a-In–Ga–Zn–O with cation ratio In:Ga:Zn = 10:1:1, O atom (bonded to 2 In and 1 Zn; 3.76 Å from the defect) at an O vacancy (charge 0; the missing O was bonded to 2 In and 1 Ga; nearest metals Ga at 1.5 Å, In at 1.6 Å, In at 2.3 Å, In at 3.2 Å and In at 3.5 Å) / DFT (r2SCAN) (remark: not checked against measurements; a learned potential made the glass; with the core hole its sign may differ) / initial-state ΔBE(O 1s) vs. the O mean in the defect-free film -0.59 eV / change in the atom's initial-state O 1s binding energy on introducing the defect 0.07 eV
gaseous Mo(OEt), name: ethoxomolybdenum / G0W0@ωB97X-D3(BJ)//ωB97X-D3(BJ) (remark: not checked against measurements) / vertical ionization energy from occupied level 7 (counted from the HOMO, degenerate levels as one) 10.6 eV / vertical ionization energy from occupied level 8 (counted from the HOMO, degenerate levels as one) 13.1 eV / vertical ionization energy from occupied level 9 (counted from the HOMO, degenerate levels as one) 13.3 eV / vertical ionization energy from occupied level 10 (counted from the HOMO, degenerate levels as one) 14.0 eV / vertical ionization energy from occupied level 11 (counted from the HOMO, degenerate levels as one) 15.2 eV / vertical ionization energy from occupied level 12 (counted from the HOMO, degenerate levels as one) 15.8 eV
a-In–Ga–Zn–O with cation ratio In:Ga:Zn = 1:3:6, O atom (bonded to 2 Ga and 1 Zn; 2.84 Å from the defect) at interstitial H (charge -1; as H on metal; nearest metals Zn at 1.6 Å, In at 2.2 Å, Zn at 2.6 Å, Ga at 2.7 Å and Ga at 3.1 Å) / LAK on r2SCAN geometries (remark: such values missed their lab check; a learned potential made the glass; usually not the lowest form at this charge; includes a lasting rearrangement of the glass) / nuclear quadrupole coupling constant C_Q of ¹⁷O 5.35 MHz
siloxane-terminated α-quartz SiO₂(0001) surface, Cl atom (bonded to Si of the surface) of the adsorbed product of the step HfCl4 → HfCl3* + Cl*, surface coverage 0.70 nm⁻² / r2SCAN+rVV10 (remark: the product may have lower forms) / adsorbate–surface Cl–Si bond length 2.03 Å / height along the surface normal, measured from the adsorbate-free slab's topmost heavy atom 0.7 Å
a-In-Zn-O (cation ratio In:Zn = 2:1), O atom (bonded to 3 In and 1 Zn; 3.81 Å from the defect) at two interstitial H from a split H2 (charge 0; as one H on metal and a hydroxyl; the metals nearest to either H are Zn at 1.6 Å, Zn at 1.7 Å, In at 2.6 Å, Zn at 2.6 Å and In at 2.6 Å) / DFT (r2SCAN) (remark: such values missed their lab check; a learned potential made the glass) / nuclear quadrupole coupling constant C_Q of ¹⁷O -2.71 MHz / asymmetry parameter of the nuclear quadrupole interaction 0.40
BPSG dielectric containing three boron and two phosphorus atoms per 14 silicon atoms (represented by Si₂₈B₆P₄O₇₅), reaction Si-O + HCl → Si-Cl + H-O of one molecule with one Si-O bond, one bond chosen as representative, 1.61 Å long, coordination 4 O at the attacked Si and 2 Si at the leaving O, angle at that O 147° / rev-vdW-DF2 on r2SCAN+rVV10 geometries (remark: barely checked against measurements; the glass is a bond-switching model; probably about 0.2 eV too low, to judge by coupled cluster on molecules; the highest of 2 saddles) / ΔE‡ (relative to the separated gas molecule and glass) 1.54 eV / activation energy Ea from the lowest-energy pre-reaction state at the bond 1.83 eV
β-Ga2O3 (C2/m), Li on Ga's site next to Si on Ga's site, in its lowest form at each charge / hybrid DFT (HSE06) (remark: its two charges lie on unlike sites or axes; not checked against measurements) / acceptor ionization energy (0/-1) 1.34 eV / pressure coefficient of the (0/-1) charge transition level with respect to the valence band edge 8 meV/GPa / pressure coefficient of EC − ε(0/-1) 38 meV/GPa
reaction Al(dmap)I2* → Al(dmap)I* + I* on Al/Ni-terminated NiAl(110), dmap: 1-dimethylamino-2-propoxide / optB88-vdW//rev-vdW-DF2 (remark: the same calculation in rev-vdW-DF2 missed its lab check; the barrier may be too low, as DFT didn't follow the whole path) / apparent activation energy relative to the gas-phase reactant -1.75 eV
tantalum diboride (P6/mmm, hexagonal), tin interstitial migration / DFT (r2SCAN) (remark: not checked against measurements; the ideal crystal is unstable in this method) / barrier to migration parallel to the (001) plane 2.13 eV / highest saddle-point energy along the Sn diffusion path relative to bulk Sn 15.66 eV / ΔE (true interstitial − most stable form, on a host atom's site) 1.28 eV / migration barrier for purely interstitial diffusion, without occupying a host lattice site 3.89 eV
HfO₂:Be (Pca2₁, 3.12% cation-site substitution, 1.56% of O sites vacant for charge balance), (111) film, -2% biaxial strain, Hf₃₁BeO₆₃ SQS cell, single domain, axis 1 = long axis, axis 3 ∥ P (fluorite reference) / DFT-PBEsol (remark: not checked against measurements) / elastic stiffness C11 405 GPa / elastic stiffness C22 388 GPa / elastic stiffness C33 360 GPa / elastic stiffness C23 133 GPa / elastic stiffness C13 135 GPa / elastic stiffness C12 173 GPa
B absorbed interstitially just under the Si-terminated ZrSi₂(021) surface, c < a < b setting, B coverage 1.6 nm⁻², lowest-energy site at depth ≤ 2.58 Å / BEEF-vdW on rescaled rev-vdW-DF2 geometries (remark: the same calculation in rev-vdW-DF2 missed its lab check on pure metals; metastable, as a structure with a displaced host atom lies lower) / absorption energy of B relative to BH₃(g) − 3/2 H₂(g) (negative = exothermic) 0.25 eV / energy relative to adsorbed B 0.84 eV
2H-WS₂ (P63/mmc) substitutionally doped with antimony to 7.7×10²⁰ cm⁻³ (2.08% of the sulfur sites), layered bulk, neutral dopants in a periodic supercell, undoped r2SCAN+rVV10 lattice parameters, without SOC / HSE06 on r2SCAN+rVV10 geometries (remark: not checked against measurements) / εv − εF for the undoped host with a jellium background at matched hole concentration 0.469 eV